Q: What does rev-vdW-DF2 give for Sc3TeS2 (P-3m1) (-1.5% biaxial strain in the (0001) plane)?
A: The calculated band gap is 0.00 eV.

Task: estimate the HSE06 hybrid DFT result for Pb₅Mg₂Se₂Te₅ (R3m, #160).
Answer: calculated band gap 0.88 eV